Computed values

Crystal; Space group; Case; measured; Method; Remark; Result
orthorhombic Li4ZnGa; #63; -; -; r²SCAN; -; "plasma energy ħω_p (r2SCAN) 5.32 eV; r2SCAN resistivity of a square wire of width 8 nm at 300 K 28.6 uOhm cm; electrical resistivity due to phonon scattering at 77 K, calculated with Ziman's formula and the r2SCAN functional 3.31 uOhm cm; electron transport lifetime τtr at 300 K (Drude model, r2SCAN) 7.9 fs; r2SCAN relative temperature coefficient of the electron-phonon resistivity, d(ln ρ)/dT, at 300 K 0.376 % per K; r2SCAN electrical resistivity anisotropy ratio (max/min) 1.34"
Sr5Ta2O10; Cmc21; -; -; r2SCANh, of the electrons alone, at long wavelengths; -; "optical anisotropy Δn 0.048; real part of the refractive index 1.864"
perovskite BiRhO3; -; -; -; r²SCAN; -; "electron effective mass for density of states calculations 3.45 m_e; m*_DOS,h 4.59 m_e; smallest vertical gap to the next band up among states near the conduction band edge 0.00 eV; smallest principal value of the conduction-band effective mass tensor 1.35 m_e; electron effective mass in the heaviest direction 3.97 m_e; energy of the lowest opposite-spin conduction state above the conduction band minimum 0.00 eV"
rhombohedral K4BeAs2; #166; -; -; PBEsol, with HSE06's band energies; -; "n-type weighted mobility μn(md*/m0)^(3/2) 14 cm²/(V s); μe ∥ c in a uniaxial crystal 86 cm²/(V s)"
tetragonal BaLa2ZnO5; #140; temperature: 300; -; Boltzmann equation in the hybrid HSE06; -; "average lattice thermal conductivity at 300 K from the Boltzmann transport equation (HSE06) 2.10 W/(m·K); HSE06-BTE phonon thermal conductivity at 300 K, minimised over all directions 2.02 W/(m·K); anisotropy factor κ_lat(max)/κ_lat(min) at T = 300 K from the BTE with the HSE06 hybrid functional 1.13; mean relative phonon linewidth at 300 K (BTE, HSE06) 4.26 %; coherence fraction κC/κL at 300 K (HSE06, BTE) 23.71 %"
orthorhombic Ta2Pd3Se8; #55; -; -; r2SCAN's bands fitted to HSE06's (with spin-orbit coupling); -; band-gap energy of the bands employed, from HSE06 with spin-orbit coupling (SOC) 1.24 eV
tetragonal ordered Mg0.5Hg0.5Te; #122; temperature: 300; -; r2SCAN+rVV10; -; "largest eigenvalue of κ_lat (r2SCAN, phonon BTE, T = 300 K) 0.72 W/(m·K); directionally averaged lattice thermal conductivity κl at 300 K for a monoisotopic composition (Peierls–Boltzmann equation, r2SCAN) 0.72 W/(m·K); proportion of heat-carrying phonon scattering due to four-phonon interactions in an r2SCAN BTE calculation at 300 K 33.9 %; Λ50 at 300 K (phonon BTE, r2SCAN) 32.8 nm; aa component of the lattice thermal conductivity tensor at 300 K (BTE with r2SCAN force constants) 0.71 W/(m·K); b-axis lattice thermal conductivity at 300 K from the Boltzmann transport equation with r2SCAN 0.71 W/(m·K)"
12R-Ba4CeMn3O12; -; -; -; r2SCAN+U; -; "largest site-resolved magnetic moment 2.55 μB; μ0M 0.00 T; energy by which FM order is favored over the best competing order -28 meV per magnetic atom"
YScAl2C2O2; R-3m; -; -; r²SCAN; -; ΔHf -1.89 eV per atom
tetragonal CaPd5Si; #123; -; -; r²SCAN; -; "plasma energy ħω_p (r2SCAN) 4.08 eV; r2SCAN resistivity of a square wire of width 8 nm at 300 K 21.8 uOhm cm; electrical resistivity due to phonon scattering at 77 K, calculated with Ziman's formula and the r2SCAN functional 1.27 uOhm cm; electron transport lifetime τtr at 300 K (Drude model, r2SCAN) 37.9 fs; temperature coefficient of resistivity (TCR) due to electron-phonon scattering at 300 K 0.366 % per K; r2SCAN electrical resistivity anisotropy ratio (max/min) 1.00"
tetragonal Ag2MgSnSe4; #111; -; -; r²SCAN; -; "D_calc 5.11 g/cc; E_hull (compound itself excluded from the hull) 18 meV atom⁻¹; E_coh per atom 3.18 eV per atom"
diopside (CaMgSi2O6); C2/c; -; static permittivity = 7.16 (diopside); HSE; -; low-frequency dielectric constant 8.1
tetragonal CaNiSiN; #129; -; -; r²SCAN; -; "D_calc 4.20 g/cc; E_hull (compound itself excluded from the hull) 4 meV atom⁻¹; E_coh per atom 5.06 eV per atom; density of states at the Fermi energy 0.23 per eV per atom"
orthorhombic BaCaZnP2; #36; (001) surface plane; -; r2SCAN+rVV10; may be polar; surface energy per unit area 0.86 J/m²
Sr2MnTaO6; C2/m; -; -; harmonic phonons in HSE06 (with PBEsol+U's Born charges); -; "HSE06-calculated single-axis √⟨u²⟩ of O at T = 298 K 0.094 Å; average O phonon frequency (HSE06) 410 cm-1"
tetragonal VZnAl2; #123; -; -; r²SCAN; -; volume per atom 14.4 Å^3/atom